With DFT-HSE06, we obtain for a nitrogen atom occupying an oxygen lattice site in strontium chromate(VI) [I4_1/a] (remark: further charges may be stable) a transition level above valence band (+3/+2) of 1.40 eV, a transition level below conduction band (+3/+2) of 2.45 eV, a transition level above valence band (+2/+1) of 2.04 eV, a transition level below conduction band (+2/+1) of 1.81 eV, a transition level above valence band (+1/-1) of 2.24 eV and a transition level below conduction band (+1/-1) of 1.61 eV.